Simulation summary

the gas-phase dissociation HO2 → OH + O, parent molecule: hydroperoxyl radical by CCSD(T)//ωB97X-D3(BJ) (remark: not checked against measurements) => bond dissociation energy at 0 K 2.71 eV
step in which adsorbed ScCl3 and adsorbed AlCl2 react to give adsorbed AlCl3 and adsorbed ScCl2 on Al/Sc-terminated Al3Sc(111) by rev-vdW-DF2 (remark: the barrier may be too low, as DFT didn't follow the whole path) => Sc-Cl distance in the transition state (breaking bond) 2.95 Å, Cl-Al distance in the transition state (forming bond) 2.48 Å, magnitude of the transition state's imaginary frequency (rigid slab) 54 cm-1, net Bader charge on the adsorbate in the transition state -1.01 e, zero-point correction to the forward barrier -0.01 eV
ZnInGaO4 (space group R3m), oxygen vacancies, ordered model, O site coordinated by 1 Ga and 3 In, charge state +2 by hybrid DFT (HSE06) (remark: its small supercell probably lowers the symmetry; a lower structure may have been missed; this charge state may not be the stable one) => distance from the vacant site to Ga (the nearest Ga) 2.33 Å, distance from the vacant site to In (the 2 nearest In) 2.33 Å, distance from the vacant site to In (the 3rd nearest In) 2.39 Å, distance from the vacant site to O (the 2 nearest O) 2.55 Å, distance from the vacant site to O (the 3rd nearest O) 2.59 Å
gaseous CoH2, name: cobalt dihydride by ωB97M-V//ωB97X-D3(BJ) => ground-state spin multiplicity 4